Compound  Case  Functional  Remark  Total ionisation cross section σ_ion for 15 eV electrons [Å²]  Total ionisation cross section σ_ion for 20 eV electrons [Å²]  Total ionisation cross section σ_ion for 30 eV electrons [Å²]  Total ionisation cross section σ_ion for 50 eV electrons [Å²]  Total ionisation cross section σ_ion for 70 eV electrons [Å²]  Total ionisation cross section σ_ion for 100 eV electrons [Å²]
gaseous CrF4  name: chromium tetrafluoride  binary-encounter-Bethe (BEB) theory on G0W0 levels//ωB97X-D3(BJ)  not checked against measurements  0.0555  1.01  3.36  5.95  7.12  7.77
gaseous OsO4  name: osmium tetroxide  binary-encounter-Bethe (BEB) theory on G0W0 levels//ωB97X-D3(BJ)  not checked against measurements  0.477  2.23  5.32  8.47  9.61  9.98